DFT results

Compound	System	Method	Backward pull on the H atom 1.79 fs into the trajectory [eV/Å]	Backward pull on the H atom 4.55 fs into the trajectory [eV/Å]	Backward pull on the H atom 9.21 fs into the trajectory [eV/Å]	Backward pull on the H atom 15.95 fs into the trajectory [eV/Å]	Backward pull on the H atom 23.96 fs into the trajectory [eV/Å]
hydroxylated β-Ga2O3(010), with 5.8 terminal OH and 5.8 bridging OH per nm²	recoil ejection of H from the surface, single recoil event of 5.703 eV, outermost H knocked outward at 0° to the surface normal, 1 H-O bond to the substrate, 1.37 nm² supercell at 0 K	r2SCAN molecular dynamics	5.81	2.25	0.60	0.15	0.02